Simulation summary

ωB97M-V//r2SCAN+rVV10 predicts that the reaction Hf* + 4 F* + Hhfac(g) → Hf vacancy + HfF3(hfac)(g) + HF(g) at a top Hf atom (originally bonded to already come out onto the surface, 6.3 Å from its site, and has 6 F) on fluorinated (-111) facet of m-HfO2 carrying 18.3 F per square nanometre (in a rebuilt form of the surface, 1.31 nm² cell) (remark: r2SCAN+rVV10 missed its lab check on which materials etch; the surface has many rebuilt forms, and lower ones may exist; the surface is metastable, as it has a lower form) has an overall reaction energy per atom removed of 2.77 eV.
RPBE//r2SCAN+rVV10 predicts that the etch reaction ZnCl2(s) + 2 HNMe2(g) → Zn(NMe2)2(g) + 2 HCl(g) of ZnCl2(s) (Pna21) (remark: only r2SCAN+rVV10 has a lab check's verdict) has an overall reaction energy per atom removed of 3.02 eV.
r2SCAN+rVV10 gives the reaction Ga* + 3 F* + 3 HNMe2(g) → Ga vacancy + Ga(NMe2)3(g) + 3 HF(g) at a top Ga atom (originally bonded to 3 F and 2 O) on fluorinated β-Ga2O3(010) with 11.6×10¹⁴ F/cm² (1.37 nm² cell) (remark: this method missed its lab check on which materials etch; the surface is metastable, as it has a lower form) an overall reaction energy per atom removed of 6.48 eV.
HSE06-D3(BJ)//r2SCAN+rVV10 gives the reaction Zr* + 4 F* + 3 HI(g) → Zr vacancy + ZrFI3(g) + 3 HF(g) at a top Zr atom (originally bonded to already come out onto the surface, 6.4 Å from its site, and has 6 F) on fluorinated (-111) facet of m-ZrO2 carrying 18.0 F per square nanometre (in a rebuilt form of the surface, 1.33 nm² cell) (remark: r2SCAN+rVV10 missed its lab check on which materials etch; the surface has many rebuilt forms, and lower ones may exist; the surface is metastable, as it has a lower form) an overall reaction energy per atom removed of 3.08 eV.
HSE06-D3(BJ)//r2SCAN+rVV10 gives the etch reaction LaCl3(s) + Hhfac(g) → LaCl2(hfac)(g) + HCl(g) of LaCl3(s) (P63/m) (remark: only r2SCAN+rVV10 has a lab check's verdict) an overall reaction energy per atom removed of 3.09 eV.
ωB97M-V//r2SCAN+rVV10 gives the reaction Hf* + 4 F* + pyridine(g) → Hf vacancy + HfF4(py)(g) (py = pyridine) at a top Hf atom (originally bonded to 6 F) on HfF4 (100) (1.52 nm² cell) (remark: not checked against measurements) an overall reaction energy per atom removed of 2.50 eV.
RPBE//r2SCAN+rVV10 predicts that the reaction Sc* + 3 F* + 2 HCOOH(g) → Sc vacancy + ScF(HCOO)2(g) + 2 HF(g) at a top Sc atom (originally bonded to 5 F) on ScF3(100) at its fivefold site (1.62 nm² cell) (remark: r2SCAN+rVV10 missed its lab check on which materials etch; the vacancy's form may be peculiar to r2SCAN+rVV10) has an overall reaction energy per atom removed of 4.55 eV.
r2SCAN+rVV10 gives the etch reaction Cu(s) + Htfac(g) → Cu(tfac)(g) + 0.5 H2(g) (tfac = trifluoroacetylacetonate) of bulk-phase Cu (Fm-3m) an overall reaction energy per atom removed of 2.47 eV.
r2SCAN+rVV10 predicts that the reaction Zr* + 4 F* + 3 SiCl4(g) → Zr vacancy + ZrFCl3(g) + 3 SiFCl3(g) at a top Zr atom (originally bonded to 6 F) on β-ZrF4(-111) (1.80 nm² cell) (remark: this method missed its lab check on which materials etch) has an overall reaction energy per atom removed of 1.71 eV.
rev-vdW-DF2//r2SCAN+rVV10 gives the reaction Ga* + 3 F* + NH3(g) → Ga vacancy + GaF3(NH3)(g) at a top Ga atom (originally bonded to 5 F) on GaF3(01-12) at its fivefold site (2.01 nm² cell) (remark: not checked against measurements) an overall reaction energy per atom removed of 2.19 eV.
r2SCAN+rVV10 gives the reaction Ir* + 2 HCl(g) + 2 PMe3(g) → IrCl2(PMe3)2(g) + H2(g) at the added Ir atom (originally bonded to 3 Ir) on Ir(111) with a single adatom (1.59 nm² cell) (remark: not checked against measurements) an overall reaction energy per atom removed of -3.46 eV.
rev-vdW-DF2//r2SCAN+rVV10 gives the reaction Fe* + 2 Cl* + 2 PMe3(g) → Fe vacancy + FeCl2(PMe3)2(g) at a top Fe atom (originally bonded to 5 Cl) on FeCl2 (10-14) (1.50 nm² cell) (remark: not checked against measurements; includes a rearrangement of the surface; its electronic state is in doubt; the vacancy's form may be peculiar to r2SCAN+rVV10) an overall reaction energy per atom removed of -1.09 eV.
r2SCAN+rVV10 gives the reaction La* + 3 F* + Hacac(g) → La vacancy + LaF2(acac)(g) + HF(g) at a top La atom (originally bonded to 9 F) on LaF3 (0001) (1.33 nm² cell) (remark: this method missed its lab check on which materials etch) an overall reaction energy per atom removed of 5.90 eV.
RPBE//r2SCAN+rVV10 predicts that the reaction Co* + 2 Cl* + 2 C2H6(g) → Co vacancy + Co(C2H5)2(g) + 2 HCl(g) at a top Co atom (originally bonded to 5 Cl) on CoCl2 (10-14) (1.49 nm² cell) (remark: r2SCAN+rVV10 missed its lab check on which materials etch; another spin state is close in energy) has an overall reaction energy per atom removed of 4.46 eV.
rev-vdW-DF2//r2SCAN+rVV10 predicts that the reaction Ca* + 2 F* + HCl(g) → Ca vacancy + CaFCl(g) + HF(g) at a top Ca atom (originally bonded to 7 F) on CaF2 (111) (1.52 nm² cell) (remark: r2SCAN+rVV10 missed its lab check on which materials etch) has an overall reaction energy per atom removed of 5.75 eV.
ωB97M-V//r2SCAN+rVV10 predicts that the etch reaction NiCl2(s) + NH3(g) → NiCl(NH2)(g) + HCl(g) of NiCl2(s) (R-3m) (remark: only r2SCAN+rVV10 has a lab check's verdict) has an overall reaction energy per atom removed of 3.60 eV.
HSE06-D3(BJ)//r2SCAN+rVV10 predicts that the etch reaction ZnF2(s) + HCOOH(g) → ZnF(HCOO)(g) + HF(g) of ZnF2(s) (P42/mnm) (remark: only r2SCAN+rVV10 has a lab check's verdict) has an overall reaction energy per atom removed of 2.40 eV.
ωB97M-V//r2SCAN+rVV10 gives the reaction Al* + 3 F* + HCOOH(g) → Al vacancy + AlF2(HCOO)(g) + HF(g) at a top Al atom (originally bonded to 4 F and 2 O) on AlOF in amorphous form (in a rebuilt form of the surface, 1.39 nm² cell) (remark: r2SCAN+rVV10 missed its lab check on which materials etch; one site of one small amorphous model) an overall reaction energy per atom removed of 5.06 eV.
HSE06-D3(BJ)//r2SCAN+rVV10 predicts that the reaction In* + 3 F* + 2 HNMe2(g) → In vacancy + InF(NMe2)2(g) + 2 HF(g) at a top In atom (originally bonded to 6 F) on InF3(01-12) (1.17 nm² cell) (remark: r2SCAN+rVV10 missed its lab check on which materials etch) has an overall reaction energy per atom removed of 5.71 eV.
HSE06-D3(BJ)//r2SCAN+rVV10 gives the reaction Hf* + 4 F* + 3 SiH4(g) → Hf vacancy + HfH3F(g) + 3 SiH3F(g) at a top Hf atom (originally bonded to 6 F) on HfF4(100) (1.52 nm² cell) (remark: r2SCAN+rVV10 missed its lab check on which materials etch) an overall reaction energy per atom removed of 6.62 eV.
rev-vdW-DF2//r2SCAN+rVV10 predicts that the etch reaction MgCl2(s) + 2 NMe3(g) → MgCl2(NMe3)2(g) of bulk MgCl2 (R-3m) (remark: only r2SCAN+rVV10 has a lab check's verdict) has an overall reaction energy per atom removed of 0.00 eV.
HSE06-D3(BJ)//r2SCAN+rVV10 predicts that the reaction Cr* + 3 Hhfac(g) → Cr vacancy holding 3 H + Cr(hfac)3(g) at a top Cr atom (originally bonded to 5 O) on pristine Cr2O3(01-12) surface (1.32 nm² cell) (remark: r2SCAN+rVV10 missed its lab check on which materials etch) has an overall reaction energy per atom removed of -2.30 eV.
HSE06-D3(BJ)//r2SCAN+rVV10 predicts that the reaction Al* + 3 HCl(g) + 2 CO(g) → Al vacancy holding 3 H + AlCl3(CO)2(g) at a top Al atom (originally bonded to 3 O) on bare α-Al2O3(0001) (1.37 nm² cell) (remark: not checked against measurements; the last uptake includes an O atom's return to its site) has an overall reaction energy per atom removed of -2.11 eV.
RPBE//r2SCAN+rVV10 gives the etch reaction CuI(s) + HNMe2(g) → Cu(NMe2)(g) + HI(g) of CuI(s) (F-43m) (remark: only r2SCAN+rVV10 has a lab check's verdict) an overall reaction energy per atom removed of 3.23 eV.
HSE06-D3(BJ)//r2SCAN+rVV10 gives the etch reaction BaF2(s) + Hacac(g) → BaF(acac)(g) + HF(g) of BaF2(s) (Fm-3m) (remark: only r2SCAN+rVV10 has a lab check's verdict) an overall reaction energy per atom removed of 3.71 eV.
HSE06-D3(BJ)//r2SCAN+rVV10 gives the etch reaction 1/2 In2O3(s) + 3 Hdmae(g) → In(dmae)3(g) + 1.5 H2O(g) (dmae = 2-dimethylaminoethoxide) of In2O3(s) (Ia-3) (remark: only r2SCAN+rVV10 has a lab check's verdict) an overall reaction energy per atom removed of 1.02 eV.
RPBE//r2SCAN+rVV10 predicts that the etch reaction AlF3(s) + 3 HI(g) → AlI3(g) + 3 HF(g) of AlF3(s) (R-3c) (remark: only r2SCAN+rVV10 has a lab check's verdict) has an overall reaction energy per atom removed of 2.64 eV.
RPBE//r2SCAN+rVV10 gives the etch reaction SnF4(s) + TMEDA(g) → SnF4(TMEDA)(g) (TMEDA = tetramethylethylenediamine) of SnF4(s) (I4/mmm) (remark: only r2SCAN+rVV10 has a lab check's verdict) an overall reaction energy per atom removed of -1.15 eV.
ωB97M-V//r2SCAN+rVV10 predicts that the reaction Mg* + 2 F* + H2(g) → Mg vacancy + MgHF(g) + HF(g) at a top Mg atom (originally bonded to 5 F) on MgF2 (110) (1.58 nm² cell) (remark: r2SCAN+rVV10 missed its lab check on which materials etch) has an overall reaction energy per atom removed of 7.50 eV.
r2SCAN+rVV10 predicts that the reaction Zn* + 2 F* + SiH4(g) → Zn vacancy + ZnHF(g) + SiH3F(g) at a top Zn atom (originally bonded to 4 F and 1 O) on fluorine-passivated wurtzite ZnO(10-10) with 11.9 fluorine atoms per nm² (1.34 nm² cell) (remark: this method missed its lab check on which materials etch; the surface is metastable, as it has a lower form) has an overall reaction energy per atom removed of 1.86 eV.
rev-vdW-DF2//r2SCAN+rVV10 predicts that the reaction Co* + 2 HCOOH(g) → Co vacancy holding 2 H + Co(HCOO)2(g) at a top Co atom (originally bonded to 5 O) on pristine CoO(100) surface (1.42 nm² cell) (remark: r2SCAN+rVV10 missed its lab check on which materials etch; a structure isn't fully relaxed; its electronic state is in doubt) has an overall reaction energy per atom removed of 0.01 eV.
RPBE//r2SCAN+rVV10 gives the etch reaction LiF(s) + H2(g) → LiH(g) + HF(g) of bulk LiF (Fm-3m) (remark: only r2SCAN+rVV10 has a lab check's verdict) an overall reaction energy per atom removed of 4.41 eV.